crystal, case, method, final N_vac(Mo), final N_vac(S), final N_int + N_off-site + N_antisite, N_repl (same-species replacements), final distance of the primary recoil atom from its original lattice site [Å]
MoS2, "recoiling S atom, 2H polytype, bonded to 3 Mo, 150-atom cell at 0 K, at r2SCAN+rVV10's lattice, kicked along [0.7 0.3 -1 0.48], 31° from pointing at a bonded neighbour, on a line that passes 0.8 Å from the S atom 4.4 Å ahead, one trajectory after a recoil of 51.4 eV", r2SCAN molecular dynamics, 0.00, 1, 1, 2, 6.6